compound & symmetry & functional & result \\
\hline
HgCd15Ge16N32 & P1 & r²SCANh & formation energy -0.1 eV per atom \\
CdIn10SnTe12Se6 & P1, #1 & r²SCAN+rVV10 & magnetic moment 0.0 μB per atom \\